Computed values

orthorhombic Ta₂Bi₂CaO₉ | r2SCAN | shear modulus G 67 GPa | modulus of elasticity 159 GPa